Computed values

We ran WC on rhombohedral perovskite LaCuO3 and found that its mean density of states in a window of roughly ±0.2 eV centred on EF is 0.275 states/eV per atom.
When Ta3SeI7 (space group P63mc) (at 4 GPa) is calculated with PBE0@PBE, the calculated energy gap is 1.84 eV.
When NbWCN (space group P3m1) (under biaxial strain of +1.5% in the (0001) plane) is calculated with DFT-PBEsol, the cell volume per atom is 10.8 Å^3/atom.
When an ultrathin sheet of VBr3 (biaxial in-plane strain ε = +0.5%) is calculated with DFT-PBEsol, the mean nearest-neighbor separation is 2.511 angstrom, the out-of-plane distance between the outermost atoms is 2.890 angstrom, the d_min(V–first shell) is 2.511 angstrom and the longest center-to-vertex distance in the V coordination polyhedron is 2.511 angstrom.
We ran SCAN on Cs2Pd2PtS4 (space group Fmmm) (remark: doubtful) and found that its directional harmonic mean hole mass ⟨1/mh*⟩⁻¹ is 3.587 m0.
We ran DFT (r2SCAN) on Ba4PdO6 (space group R-3c) (under biaxial strain of +2.4% in the (10-10) plane) and found that its c is 13.01 angstrom, its theoretical density is 6.330 g cm⁻³, its mean nearest-neighbor separation is 2.320 angstrom, its d_min(Ba–first shell) is 2.642 angstrom, its longest center-to-vertex distance in the Ba coordination polyhedron is 3.022 angstrom and its lattice strain Δd/d0 of the (10-10) planes is -1.872 %.
When Pt3Co5Si8 (space group Cm) is calculated with DFT-PBE, the average first-shell bond length around the Co site is 2.513 angstrom.
When InNbO4 (space group Cmmm) is calculated with DFT-PBE, the min. optical phonon freq. at Γ (imag. as negative) is -114.6 cm⁻¹.